{"compound": "clean W(110)", "system": "reaction [C4H10O3P]* + MoCl5 → Cl* + [C4H10O3P]MoCl4* at a full inhibitor layer of butylphosphonic acid (bound by BuPO3H2 → PC4H10O3* + ½ H2; 5.4 per nm²), less one molecule per cell,, 1.48 nm² slab cell, gas phase at 10 Pa", "method": "transition-state theory on r²SCAN+rVV10", "remark": "not checked against measurements; from a constrained structure, not a true saddle; the adsorbed precursor is ionized, so this holds only at about one per cell; the reference layer relaxed to a lower form; the top may be a constrained point on the way into the layer; with estimated vibrations", "Arrhenius activation energy of the surface reaction starting from the adsorbed state at 400 °C [eV]": 0.17, "log10 A (s⁻¹), reaction from the adsorbed state, 400 °C": 11.4, "log10 of the rate constant from the adsorbed state in s⁻¹ at 400 °C": 10.1, "log10(forward TOF / s⁻¹) at 400 °C, without the back reaction": 4.1}
{"compound": "Ru(0001), with a quarter layer of O in hcp hollows (2×2)", "system": "C atom (bonded to 3 H and C; 2.1 Å above the adsorbate-free surface's top heavy atom) of intact adsorbed acetylacetone (enol), coverage 0.99 per nm²", "method": "RPBE ΔSCF on r²SCAN+rVV10 geometries", "remark": "not checked against measurements", "core-level C 1s binding-energy shift (relative to C bonded to 3 H and C in gaseous Hacac, 1.50 Å from its heavy neighbour, after adding the adsorbate-free surface's work function) [eV]": -1.13}
{"compound": "α-quartz SiO2", "space_group": "P3221", "system": "Mg on Si's site next to interstitial H, net spin 1 μB at charge +2 and 0 μB at charge +1", "method": "hybrid DFT (HSE06)", "remark": "it has rearranged away from the named sites; the same atoms are lower as another defect; such barriers missed their lab check, and real ones can be far lower", "height of the crossing point above the initial-state minimum in the configuration coordinate diagram, hole capture at q = +1 [eV]": 0.17}
{"compound": "free pair of neutral carbon and nitrogen atoms", "system": "unrestricted formalism, lowest electronic state obtained", "method": "scalar-relativistic r²SCAN", "expectation value of the S² operator with the atoms 0.05 Å apart": 0.77, "expectation value of the S² operator with the atoms 0.07 Å apart": 0.78, "expectation value of the S² operator with the atoms 0.1 Å apart": 0.76, "expectation value of the S² operator with the atoms 0.125 Å apart": 0.75, "expectation value of the S² operator with the atoms 0.15 Å apart": 0.75, "expectation value of the S² operator with the atoms 0.2 Å apart": 0.75}
{"compound": "interstitial H in a non-crystalline In-Ga-Zn mixed oxide (In:Ga:Zn = 10:1:1 by moles of metal)", "system": "averaged over sites", "method": "HISS", "remark": "a learned potential made the glass; leaves out levels buried in the valence band, so may be too shallow", "occupied Kohn-Sham level of H relative to the CBM, charge state -1 [eV]": -2.37}
{"compound": "slab model of the tetragonal ZrO2 (001) surface (P42/nmc, free-standing, 5 cation layers)", "system": "orientation given in the axes of a 3.6 × 3.6 × 5.2 Å cell, both faces clean", "method": "PBEsol on r²SCAN+rVV10 geometries", "remark": "not checked against measurements", "surface formation energy (mean of both faces) [J/m²]": 1.35, "E_rel (reference: bulk monoclinic P21/c) [meV per cation]": 513.4, "ΔE_bulk of the parent phase relative to the m-phase (P21/c) [meV per cation]": 78.7, "magnitude of the vacuum potential step across the slab [eV]": 0.01}
{"compound": "scandium-doped AlN, hexagonal BN-like polymorph with planarity enforced, 16.7% cation-site doping", "system": "film constrained in plane to the (0001) net of the wurtzite phase, equibiaxial strain -3%, alloy modeled by one Al40Sc8N48 SQS", "method": "DFT (r2SCAN)", "remark": "not checked against measurements", "a [Å]": 3.088, "c [Å]": 4.654}
{"compound": "scission of surface-bound SiH3OH into surface-bound SiH3 and OH on Mo(111)", "method": "harmonic transition-state theory on r²SCAN+rVV10//rev-vdW-DF2", "remark": "the same calculation in rev-vdW-DF2 missed its lab check on barriers; it probably has a faster way to split; only an estimate, as no saddle converged", "lg(k_fwd/s⁻¹) at 200 °C": 11.0, "lg(k_fwd/s⁻¹) at 300 °C": 11.4, "lg(k_fwd/s⁻¹) at 400 °C": 11.7, "log₁₀(k_−1/s⁻¹), reverse step, per site with θ = 1 for each reacting adsorbate, T = 300 °C": -2.1, "log10 γ at 300 °C, γ = reaction probability per gas-surface collision": 0.0}
{"compound": "reaction CH3OH* → CH3* + OH* on Ir(111) precovered with 1.9 (EtCp) per nm²", "system": "supercell area of 1.61 nm²", "method": "optB88-vdW//rev-vdW-DF2", "remark": "not checked against measurements", "reaction energy with each species adsorbed separately [eV]": -0.13}
{"compound": "InGaZnO4 (amorphous, low density, 4.75 g/cm³)", "system": "Zn atom (neighbours O at 1.90, 1.91 and 1.97 Å; H at 1.78 Å; nearest metal Zn at 2.78 Å; 1.78 Å from the defect) at an O vacancy holding one H (charge +1; as H on metal; the missing O was bonded to 1 In and 3 Zn; nearest metals Zn at 1.9 Å, In at 1.9 Å, Zn at 2.0 Å, Zn at 3.1 Å and Zn at 3.2 Å)", "method": "DFT (r2SCAN)", "remark": "such values missed their lab check; a learned potential made the glass", "zinc-67 quadrupolar coupling C_Q [MHz]": 25.7, "electric-field-gradient (EFG) asymmetry η": 0.47}
{"compound": "amorphous InGaO_x (In/Ga = 1/5)", "system": "O atom (neighbours Ga at 1.85 Å (which has 4 O), Ga at 1.94 Å (6 O), Ga at 1.96 Å (5 O); 3.19 Å from the defect) at an O vacancy holding one H (charge +1; as H on metal; the missing O was bonded to 1 In and 3 Ga; nearest metals Ga at 2.0 Å, In at 2.3 Å, Ga at 2.4 Å, Ga at 2.9 Å and In at 3.6 Å)", "method": "HSE06 on r²SCAN geometries", "remark": "such values missed their lab check; a learned potential made the glass; the sign means little, as η is near 1", "nuclear quadrupole coupling constant C_Q of ¹⁷O [MHz]": 4.47, "electric-field-gradient (EFG) asymmetry η": 0.94}
{"compound": "gaseous [CuI]2", "system": "name: copper monoiodide dimer", "method": "binary-encounter-Bethe (BEB) theory on Hartree-Fock orbitals with an ωB97M-V threshold", "remark": "not checked against measurements; Hartree-Fock's electronic state may differ from DFT's", "maximum total electron-impact ionization cross section [Å²]": 15.3, "electron kinetic energy at the ionisation cross-section peak (E_peak) [eV]": 71}
{"compound": "gaseous Ir(Me-amd)(C2H4)", "system": "name: (N,N'-dimethylacetamidinato)(ethylene)iridium", "method": "ωB97M-V without VV10//ωB97X-D3(BJ)", "permanent dipole moment (PDM) [D]": 3.19}
{"compound": "Al(NMe2)3 adsorbed on bare Rh(111)", "system": "molecular adsorption, coverage 1.01 nm⁻²", "method": "r²SCAN+rVV10", "shortest adsorbate–surface Al–Rh distance [Å]": 2.50, "shortest adsorbate–surface N–Rh distance [Å]": 2.22, "largest Al-N bond length change upon adsorption [Å]": 0.122, "largest C-N bond length change upon adsorption [Å]": 0.021}
{"compound": "adsorbed CoI2 on Si-terminated CoSi2(111)", "method": "rev-vdW-DF2", "remark": "this method missed its lab check on binding energies", "Gibbs adsorption energy within the harmonic approximation at 200 °C and 10 Pa [eV]": -2.63, "Gibbs adsorption energy within the harmonic approximation at 300 °C and 10 Pa [eV]": -2.35, "Gibbs adsorption energy within the harmonic approximation at 400 °C and 10 Pa [eV]": -2.07}
{"compound": "one HF molecule on free-standing monolayer 1H-WS2 with two S vacancies, one in each face and as close as they can be", "system": "dissociated and chemisorbed", "method": "r²SCAN+rVV10", "remark": "one such state, which may not be the lowest", "COM distance from the sheet midplane [Å]": 1.20, "in-plane radial distance r of the center of mass from the defect center [Å]": 0.02, "Bader charge of the molecule's atoms together [e]": -1.10, "shortest H(molecule)–W(sheet) distance [Å]": 1.85, "shortest F(molecule)–W(sheet) distance [Å]": 2.18, "F-H distance between the molecule's formerly bonded atoms [Å]": 2.284}
{"compound": "an isolated pair of neutral Fe and Co atoms", "system": "lowest electronic state found", "method": "scalar-relativistic r²SCAN", "HOMO energy at 0.6 Å [eV]": -4.73, "HOMO energy at 0.7 Å [eV]": -4.31, "HOMO energy at 0.8 Å [eV]": -3.65, "HOMO energy at 0.9 Å [eV]": -3.53, "HOMO energy at 1 Å [eV]": -3.68, "HOMO energy at 1.1 Å [eV]": -3.76}
{"compound": "Mo(PF3) adsorbed on Si-terminated Mo3Si(110)", "method": "RPBE//rev-vdW-DF2", "remark": "the same calculation in rev-vdW-DF2 missed its lab check", "formation energy w.r.t. Mo(s) + HF(g) + PH3(g) + H2(g) [eV]": -0.87}
{"compound": "clean Cu(100)", "system": "ordered monolayer of the phosphonic acid C12H11O3P (R-PO(OH)2 → RPO3H* + ½ H2, R = biphenyl-4-yl), areal density 4.51 nm⁻², 2-molecule supercell", "method": "rev-vdW-DF2", "remark": "this kind of calculation missed its lab check; such changes were mostly too negative", "work function shift ΔΦ on coating [eV]": -1.77}
{"compound": "missing O atom near the interface of amorphous Al2O3 with amorphous InGa3Zn2O8", "system": "mixed Ga/Zn coordination (2 Ga, 1 Zn), 3.9 Å inside a-InGa3Zn2O8 from interface 2", "method": "hybrid DFT (HSE06)", "remark": "one site in one model", "integrated spin density in charge state +2 [μ_B]": 0.00, "smallest Ga-Zn spacing across the vacancy for defect charge +2 [Å]": 3.15}
{"compound": "am-Al2O3 with a surface OH concentration of 7.2 per nm²", "system": "Hf atom (bonded to 4 F, and to 3 O of the surface) of intact adsorbed HfF4, at a coverage of 0.90/nm²", "method": "r²SCAN ΔSCF on r²SCAN+rVV10 geometries", "remark": "its lab check passed, but had no case like this; one small patch, and a learned potential made the glass; the surface is metastable, as it has a lower form; its calibration, in a metal, may not carry over; a bond of the surface opens; less sure for a transition metal in a compound", "binding energy E_b of the hafnium 4f7/2 level with respect to the vacuum level of the surface without adsorbates (calibrated to one measured line) [eV]": 22.09}
{"compound": "the reaction MoO(HCl)NCl* → MoONCl* + HCl* on Mo/N-terminated β-Mo2N(001)", "method": "harmonic transition-state theory on optB88-vdW//rev-vdW-DF2", "remark": "the same calculation in rev-vdW-DF2 missed its lab check on barriers", "log₁₀(k_−1/s⁻¹), reverse step, per site with θ = 1 for each reacting adsorbate, T = 300 °C": 7.6}
{"compound": "Ru-site vacancy at the Ru/Si-terminated surface of the CsCl-type RuSi(211) slab", "system": "unreconstructed", "method": "DFT (r2SCAN)", "remark": "not checked against measurements; a lower path may exist; may include the magnetism of the slab's underside; uses lower magnetic states in which it wasn't relaxed; this ideal face wouldn't be stable in equilibrium", "size of the imaginary frequency along the reaction coordinate at the transition state, jump across [01-1] [THz]": 2.5}
{"compound": "amorphous HfO2 film surface with an areal OH density of 6.7/nm²", "system": "reaction O-H* + MoO2Cl2 → O-MoO2Cl* + HCl at a full inhibitor layer of (dimethylamino)trimethylsilane (bound by SiMe3(NMe2) + H* → SiC3H9* + C2H7N; 2.5 per nm²), 1.19 nm² slab cell, gas phase at 10 Pa", "method": "transition-state theory on HSE06-D3(BJ)//r²SCAN+rVV10", "remark": "not checked against measurements; an unconfirmed saddle; one patch of a glass that a learned potential made; with estimated vibrations", "Arrhenius activation energy of the surface reaction starting from the adsorbed state at 400 °C [eV]": 0.85, "log10 of the rate constant from the adsorbed state in s⁻¹ at 400 °C": 6.8, "log10 of the reactive sticking coefficient at 400 °C": -0.7}